First-principles data

Compound	Space group	Case	Method	Remark	Result
ordered Mg0.125Cd0.875O	#156	-	GW (G₀W₀@r2SCAN)	-	computed VBM–CBM gap 1.55 eV
amorphous Al0.8Si0.2O0.97N0.42 on 4H-SiC	-	-	r2SCAN with hybrid band edges	a learned potential made the glass; this method missed its lab check	valence-edge offset (barrier for holes) 1.304 eV
Ca3P2	#12	-	r2SCAN + spin-orbit coupling	-	undoped Seebeck coefficient α at 900 K (scattering rate ∝ DOS) -379 uV/K
Ti2O(PO4)2	P-1	at 600 K	r²SCAN	-	lattice thermal conductivity 1.9 W m-1 K-1; κL (isotopically pure) 1.9 W m-1 K-1; phonon thermal conductivity for a grain size of 100 nm 1.8 W m-1 K-1; lattice thermal diffusivity 0.83 mm²/s; heat-capacity-weighted anharmonic linewidth (% of frequency) 4.0
AlMnTlF6	#74	-	r2SCAN + spin-orbit coupling	-	magnetic anisotropy constant K 0.0021 MJ/m³; MCA energy 0.0017 meV per magnetic atom
NZP-type RbZr2P3O12	-	interstitial rubidium (Rb_i), optimal growth conditions for forming the defect	r2SCAN with HSE06 band edges	further charges may be stable	formation energy E_f of the defect with charge 0 for a Fermi level at the top of the valence band 2.36 eV
La5IrGe2	Pnma	-	r²SCAN	-	principal component of the electric field gradient at the iridium site 36.0 ×10²¹ V/m²; EFG asymmetry (Ir) 0.75; Ir quadrupolar coupling constant CQ (absolute value) 710 MHz; highest Ir NQR frequency 387 MHz
BaNiS2O8	#12	300 K	r2SCAN+U	-	a-axis lattice thermal conductivity of a single 100 nm grain 1.4 W m-1 K-1; intragrain lattice thermal conductivity along b for a grain size of 100 nm 2.2 W m-1 K-1; phonon thermal conductivity in the c direction inside one 100 nm grain 1.1 W m-1 K-1
Ru2Sr3O9	#2	-	HSE	-	computed VBM–CBM gap 1.54 eV
Ga2Hf	#141	conduction electrons	r2SCAN + spin-orbit coupling	The undoped crystal's own electrons and holes change the coefficient by 10 μV/K or more up to 10²¹ per cm³ at 300 K, up to 10²¹ at 600 K and up to 10²¹ at 900 K, and the second set's often at heavier doping and lower temperature too. Those values, of which some even have their sign reversed, hang on the overlap, and on giving electrons and holes the same relaxation time. HSE06 gives these bands no gap	Seebeck coefficient at 600 K and a carrier concentration of 1e+18 cm⁻³ 8 uV/K; Seebeck coefficient at 600 K and a carrier concentration of 1e+19 cm⁻³ 8 uV/K; Seebeck coefficient at 600 K and a carrier concentration of 1e+20 cm⁻³ 8 uV/K
FeCo2O4	#91	-	r2SCAN+U	-	nearest-neighbour bond length d(Co–O) 1.92 angstrom; nearest-neighbour bond length d(Fe–O) 2.01 angstrom
Ba3MgTa2O9	P-3m1	Fe on Mg's site, in the growth that favours it most	r2SCAN with HSE06 band edges	further charges may be stable	defect formation enthalpy with the Fermi energy at midgap -0.74 eV
AuMoTi3	#63	-	r²SCAN	-	Au quadrupolar coupling constant CQ (absolute value) 19.4 MHz; highest Au NQR frequency 9.94 MHz
MoP(0001) on a GeSb2Te4(0001) substrate	-	-	r2SCAN+rVV10 with HSE06 band edges	this method failed a lab check: a barrier's change between two metals on one substrate	Schottky barrier Φn -0.10 eV; Schottky barrier Φp 0.22 eV
diamond-cubic Ge	#227	titanium in an interstitial position (Ti_i), optimal growth conditions for forming the defect	r2SCAN with HSE06 band edges	-	defect formation enthalpy with the Fermi energy at midgap 3.18 eV
ordered MgSn0.5Si0.5N2	#121	-	r²SCAN	-	Kurtz–Perry effective second-harmonic generation coefficient dKP 0.39 pm/V; maximum second-order NLO coefficient d for co-polarized fundamental and SH waves 0.53 pm/V; nonlinear optical Miller delta δM 0.006 pm/V
Bi4Ge3O12(100)/Zn3Mo2O9(001) heterointerface	-	-	r2SCAN+rVV10 with HSE06 band edges	this method missed its lab check	conduction band lineup (film measured from the substrate) 0.07 eV
delafossite FeCuO2	-	-	PBE0	-	computed minimum vertical gap between the valence and conduction bands 2.58 eV
SnGaTlSe3	#63	-	r2SCAN+rVV10	-	EFG asymmetry (Sn) 0.17
alpha-quartz SiO2	-	complex of silicon-site aluminum and silicon-site aluminum (AlSi–AlSi)	HSE	the host may rearrange around Al_Si–Al_Si(+1); shallow levels aren't counted	highest stable q 1 e
Ba6Pd2AgAu	R3	-	r²SCAN	-	principal component of the electric field gradient at the gold site -2.65 ×10²¹ V/m²; EFG asymmetry (Au) 0.00; Au quadrupolar coupling constant CQ (absolute value) 35.1 MHz; highest Au NQR frequency 17.5 MHz
K6Br5	#12	-	r2SCAN+rVV10	-	K 3p PDOS per atom integrated over occupied states 5.9; K 3p-band center vs. VBM (occupied states) -15.71 eV; Br 4p PDOS per atom integrated over occupied states 5.8; Br 4p-band center vs. VBM (occupied states) -4.72 eV
Bi2Te2S(0001)/GdVO4(100) heterointerface	-	-	r2SCAN+rVV10 with HSE06 band edges	4f levels left out; this method missed its lab check	conduction band lineup (film measured from the substrate) -1.18 eV
Pt5CoSb	#123	-	r2SCAN + spin-orbit coupling	-	magnetic anisotropy constant K 1.09 MJ/m³; MCA energy 0.79 meV per magnetic atom
tetragonal BaTiO3(100)/CaHBr(001) interface	-	-	r2SCAN+rVV10	-	work of separation 0.47 J/m^2; interfacial dipole 0.94 eV
Sn3AuPt4Sr2	#115	197Au Mössbauer effect	r²SCAN	-	Au quadrupole splitting 0.51 mm/s; principal component of the electric field gradient at the gold site 4.79 ×10²¹ V/m²; EFG asymmetry (Au) 0.00
InxAl1−xN (x = 0.125)/InxAl1−xN (x = 0.3125) heterostructure on a (0001) Mg0.0625Zn0.9375O substrate	-	-	HSE06 + spin-orbit coupling	this method failed a lab check: barrier for holes	valence band lineup (first layer measured from the second layer) -0.118 eV
Al3AuY	#107	-	r²SCAN	-	principal component of the electric field gradient at the gold site -4.10 ×10²¹ V/m²; EFG asymmetry (Au) 0.00; Au quadrupolar coupling constant CQ (absolute value) 54.2 MHz; highest Au NQR frequency 27.1 MHz
SnRhAuS3	#63	197Au Mössbauer effect	r²SCAN	-	Au quadrupole splitting -3.67 mm/s; principal component of the electric field gradient at the gold site -30.2 ×10²¹ V/m²; EFG asymmetry (Au) 0.96
GaN/In0.125Al0.6875Ga0.1875N heterostructure on a (10−10) GaN substrate	-	-	HSE06 + spin-orbit coupling	the electron barrier from the first layer into the second missed its lab check	computed band gap of the second layer 3.845 eV
InAu2CaBa	#119	197Au Mössbauer effect	r²SCAN	-	Au quadrupole splitting 3.85 mm/s; principal component of the electric field gradient at the gold site 34.8 ×10²¹ V/m²; EFG asymmetry (Au) 0.52
Na2PaGeTe4	P2/m	-	r2SCAN+rVV10	-	nearest-neighbour bond length d(Ge–Te) 3.02 angstrom; nearest-neighbour bond length d(Pa–Te) 3.05 angstrom; nearest-neighbour bond length d(Na–Te) 3.20 angstrom